compound & space group & method & result \\
\hline
Bi3Te2S & P-3m1 & r2SCAN+rVV10 & sunlight absorbed by an opaque piece 47 %; daylight through a 10 nm film 11 %; width of hyperbolic range 0.00 eV; mean interband ε2 from 800 to 2500 nm 12 \\
stannite Cu2HgSnSe4 & I-42m & r2SCAN meta-GGA & sunlight absorbed by an opaque piece 68 %; daylight through a 10 nm film 53 %; width of hyperbolic range 0.00 eV; mean interband ε2 from 800 to 2500 nm 7.3 \\
Ba4Ir3O10 & P21/c & r2SCAN meta-GGA & sunlight absorbed by an opaque piece 76 %; daylight through a 10 nm film 89 %; width of hyperbolic range 0.05 eV; mean interband ε2 from 800 to 2500 nm 7.1 \\
YRhP & P-6m2 & r2SCAN meta-GGA & sunlight absorbed by an opaque piece 42 %; daylight through a 10 nm film 38 %; width of hyperbolic range 0.13 eV; mean interband ε2 from 800 to 2500 nm 21 \\
ZrRuIrGa & F-43m & r2SCAN meta-GGA & sunlight absorbed by an opaque piece 48 %; daylight through a 10 nm film 20 %; mean interband ε2 from 800 to 2500 nm 20 \\
Ca2MgBiN & P4/mmm & r2SCAN meta-GGA & sunlight absorbed by an opaque piece 68 %; daylight through a 10 nm film 50 %; width of hyperbolic range 0.00 eV; mean interband ε2 from 800 to 2500 nm 3.9 \\
Ta2Se3 & C2/m & r2SCAN+rVV10 & sunlight absorbed by an opaque piece 62 %; daylight through a 10 nm film 42 %; width of hyperbolic range 0.00 eV; mean interband ε2 from 800 to 2500 nm 15 \\
BaAg2GeTe4 & I222 & r2SCAN+rVV10 & sunlight absorbed by an opaque piece 69 %; daylight through a 10 nm film 43 %; width of hyperbolic range 0.00 eV; mean interband ε2 from 800 to 2500 nm 1.0 \\
Sr4CaSi3 & I4/mcm & r2SCAN meta-GGA & sunlight absorbed by an opaque piece 58 %; daylight through a 10 nm film 24 %; width of hyperbolic range 0.00 eV; mean interband ε2 from 800 to 2500 nm 7.3 \\
In2SbAs & P-4m2 & r2SCAN+rVV10 & sunlight absorbed by an opaque piece 62 %; daylight through a 10 nm film 36 %; width of hyperbolic range 0.00 eV; mean interband ε2 from 800 to 2500 nm 3.3 \\
Mn2GeC & P63/mmc & r2SCAN meta-GGA & sunlight absorbed by an opaque piece 45 %; daylight through a 10 nm film 19 %; width of hyperbolic range 0.00 eV; mean interband ε2 from 800 to 2500 nm 32 \\
AISe & P3m1 & r2SCAN+rVV10 & sunlight absorbed by an opaque piece 77 %; daylight through a 10 nm film 69 %; width of hyperbolic range 0.03 eV; mean interband ε2 from 800 to 2500 nm 1.8 \\